Computed values

With SevenNet-l3i5 (machine-learned potential), we obtain for NbCrPt6 (P4/mmm, #123) (remark: without LO-TO splitting) a highest zone-center phonon of 177 cm⁻¹.

With HSE06+D3(BJ), we obtain for AsSF (P2_1, #4) a calculated band gap of 3.26 eV.

Calculations on Cs4K2SbP (P-6m2) with GGA-PBEsol yield a formation energy of -0.31 eV per atom.

With PET-OMAD-S (machine-learned potential), we obtain for Al4NP2Sb (Ima2, #46) a longitudinal speed of sound in a polycrystal of 6.284 km/s, a transverse speed of sound in a polycrystal of 3.350 km/s and an elastic Debye temperature of 416.0 K.

Calculations on Rb2ScSbS4 (P2/m, #10) with GGA-PBEsol yield a static dielectric constant of 24.6.

With GGA-PBEsol, we obtain for Sc2Cu9Ga (P4/mmm, #123) an elastic constant C33 of 149.3 GPa, an elastic constant C44 of 75.54 GPa, a Poisson's ratio (Hill average) of 0.346, a longitudinal speed of sound in a polycrystal of 4.940 km/s, a transverse speed of sound in a polycrystal of 2.397 km/s and an elastic Debye temperature of 338.9 K.

Calculations on Ag2BaNb2O7 (I4/mmm, #139) with r²SCAN yield a hole mass (harmonic mean over directions) of 1.678 m_e.

Calculations on YHfZr6Cu4 (I4mm, #107) with MACE-MPA-0 (machine-learned potential) (remark: without LO-TO splitting) yield a highest zone-center phonon of 179 cm⁻¹.

Calculations on C8H10N2O6 (P1) with r2SCAN+D3(BJ) (remark: doubtful) yield an electron effective mass of 5.25 electron masses.

With SCAN+rVV10, we obtain for trigonal GeSb4Te7 ([0001]–[1-100] shear strain: +4.5%) an energy relative to the unstrained cell of 6.443 meV/atom and a shear stress of 1.490 GPa.

With SevenNet-l3i5 (machine-learned potential), we obtain for Ba2Sc2O5 (P2_1/c, #14) a lowest optical phonon at the zone centre (negative if imaginary) of 18.37 cm⁻¹.

With PET-OMAD-S (machine-learned potential), we obtain for W3As4 (I4/mmm, #139) an elastic constant C44 of 84.42 GPa, a Poisson's ratio (Hill average) of 0.244, a longitudinal speed of sound in a polycrystal of 4.747 km/s, a transverse speed of sound in a polycrystal of 2.763 km/s and an elastic Debye temperature of 364.4 K.

With MACE-MPA-0 (machine-learned potential), we obtain for Y3NiZn2Al3 (P-62m, #189) (-2% [0001] uniaxial strain) an energy relative to the unstrained cell of 1.763 meV/atom and a uniaxial stress, positive in tension of -1.348 GPa.

Calculations on Pt3PdFe4 (P4mm, #99) with GGA-PBEsol yield a magnetic moment of 1.59 μB per atom.

Calculations on Ga2Y3N5 (C2/m, #12) with GW (G0W0@PBE) yield a calculated smallest direct gap of 2.448 eV.

Calculations on Rh4Pt (R-3m, #166) with r²SCAN (remark: doubtful: it includes the strain energy of another functional's geometry) yield a formation energy of 0.00 eV per atom.

With r2SCAN+D3(BJ), we obtain for rhombohedral S (R-3, #148) a calculated band gap of 2.20 eV. Experimentally, S (Fddd) has a band gap of 2.6 eV (300 K).

Calculations on HfSnPt2S8 (C2/c, #15) with PET-OMAD-S+D3(BJ) (machine-learned potential) yield a volume of 19.6 Å³ per atom.

With r²SCAN, we obtain for Ni2AgSn (Ama2, #40) a volume of 14.5 Å³ per atom.

With SevenNet-0+D3(BJ) (machine-learned potential), we obtain for C4H12Br4CuN2 (C2/c) (at 9 GPa) (remark: doubtful: it relaxed to a cell whose proportions differ from the given one's by over 8%) a volume of 9.0 Å³ per atom.

Calculations on Cd4OTe3 (P3m1, #156) with TM yield a formation energy of -0.35 eV per atom.

With PBEsol+DMFT, we obtain for Cs2FeBrF6 (I4/mmm, #139) (+1.2% [110] uniaxial strain) a largest lasting moment of a d shell in the paramagnet of 4.792 μB and a largest instantaneous moment of a d shell of 4.812 μB.

Calculations on CuSiP2 (I-42d, #122) (-3.6% [100] uniaxial strain) with HSE06 yield a density of states within about 0.2 eV of the Fermi level of 0.410 states/eV per atom.

Calculations on ZnCdTe2 (P-4m2, #115) (+3% [110] uniaxial strain) with bond-order (force field) yield a volume of 30.9 Å³ per atom.

With PET-OMAD-S (machine-learned potential), we obtain for Zr3Cu4SiGe (P-6) a lowest optical phonon at the zone centre (negative if imaginary) of 106.5 cm⁻¹.

With MN12-SX, we obtain for double perovskite Sr2CoNbO6 (Fm-3m, #225) a calculated band gap of 4.24 eV.

With PET-OMat-S (machine-learned potential), we obtain for Y3MnO (P4/mbm, #127) a volume of 22.2 Å³ per atom.

With SCAN+rVV10, we obtain for C6H18AlCl3N2 (Pnma, #62) (-1% [100] uniaxial strain) a calculated band gap of 6.44 eV.

Calculations on Cr3Sn (Pm-3n) with GGA-PBEsol yield a formation energy of 0.22 eV per atom.

With PET-OMat-S (machine-learned potential), we obtain for Sr8InN4 (R-3m, #166) a formation energy of -0.51 eV per atom.

Calculations on Sn3Zn3Se5Te (P4mm, #99) with GGA-PBEsol yield a volume of 23.4 Å³ per atom.

With MACE-MPA-0 (machine-learned potential), we obtain for Cs4Ge2Cl4IBr3 (Amm2, #38) (remark: without LO-TO splitting) a highest zone-center phonon of 263 cm⁻¹.